DFT results

| Compound | Case | Method | Remark | Isotropic In-115 hyperfine coupling constant of the atom with the largest spin density, charge state -1 [MHz] |
|---|---|---|---|---|
| near-interface In_P in the Al2O3/In-terminated InP(001) system | 7.8 Å into the InP from interface 2, the lower cation-terminated (001) face of InP against Al2O3, at a site bonded to 4 In | HSE06 | one site in one model; this method missed its lab check | -88.8 |